Calculated properties

Crystal, Space group, System, measured, Theory, Result
ordered MoS₀.₅Se₁.₅, No. 156, -, -, PBE+D3(BJ), mean atomic volume 19.1 Å3/atom
PAsO4, Pnma, -3% biaxial strain in the (100) plane, -, GLLB-SC, electron effective mass 1.28 mₑ
WMo₃S₅Se₃, No. 6, +6.75% shear strain between [010] and [001], -, PET-OMat-S+D3(BJ) (machine-learned potential), ΔE vs. the undeformed cell 3.458 meV per atom; stress in shear 0.719 GPa
LiZnP, F-43m, -1% biaxial strain in the (001) plane, "unstrained LiZnP (half-Heusler, F-43m): band gap 2.04 eV", mBJ, calculated band gap 1.95 eV